DFT results

vdW-DF predicts that a nanosheet of tin oxide (SnO) in #29 (1 ML) has a directionally averaged hole effective mass (harmonic mean) of 1.361 mₑ.
r2SCAN+D3(BJ)-ATM gives a nanosheet of USeO5 in #11 (1 ML) a directionally averaged hole effective mass (harmonic mean) of 2.467 mₑ.
r2SCAN+D3(BJ) gives a nanosheet of SbTeBr in #156 (1 ML) (remark: doubtful) a directionally averaged hole effective mass (harmonic mean) of 0.778 mₑ.
HSE gives CsAgS3 in C2/c a directionally averaged hole effective mass (harmonic mean) of 3.773 mₑ.
r²SCAN predicts that zirconium titanium palladium antimonide (Zr2TiPd4Sb4) in #121 has a directionally averaged hole effective mass (harmonic mean) of 0.571 mₑ and a Zr3Pd4Sb4–Ti3Pd4Sb4 mixing energy (I-42m endmembers as reference) of 6.169 meV per atom.
r²SCAN predicts that RbVCl6 in C2/m (remark: doubtful) has a directionally averaged hole effective mass (harmonic mean) of 3.317 mₑ.
r2SCAN+rVV10 predicts that the Cs-Cu-Bi compound Cs5CuBi2 in #166 has a directionally averaged hole effective mass (harmonic mean) of 0.870 mₑ.
HISS gives NaAg11Sb4O16 in #3 a directionally averaged hole effective mass (harmonic mean) of 1.988 mₑ.
r²SCAN predicts that γ-Mg2SiO4 (remark: doubtful) has a directionally averaged hole effective mass (harmonic mean) of 2.796 mₑ.
LDA predicts that TaO2I in #63 has a directionally averaged hole effective mass (harmonic mean) of 0.764 mₑ.
vdW-DF-cx gives Pb8Se3S3Te2 in #22 (remark: doubtful: the gap is so narrow that the bands may be inverted) a directionally averaged hole effective mass (harmonic mean) of 0.111 mₑ.
TPSS predicts that ordered BaAs1.5P1.5 in #8 has a directionally averaged hole effective mass (harmonic mean) of 0.553 mₑ.
GGA-PBEsol gives Li2Sr2AsP in #26 a directionally averaged hole effective mass (harmonic mean) of 0.335 mₑ, a Voigt–Reuss–Hill shear modulus of 31.07 GPa, a Hill Young's modulus EH of 75.30 GPa, a maximum phonon frequency at Γ (simulation cell) of 373.3 cm-1, a LiSrAs–LiSrP mixing energy (Pnma endmembers as reference) of 3.053 meV per atom and a Hill-averaged Poisson ratio of 0.212.
LDA predicts that a nanosheet of As2S2Se in #14 (1 ML) has a directionally averaged hole effective mass (harmonic mean) of 1.165 mₑ.
OFR2 predicts that ordered AlP0.6Sb0.4 in #44 has a directionally averaged hole effective mass (harmonic mean) of 0.344 mₑ.
LDA+U gives a nanosheet of magnesium manganese oxide (MgMn2O8) in #164 (number of layers: 2) (remark: doubtful) a directionally averaged hole effective mass (harmonic mean) of 2.146 mₑ.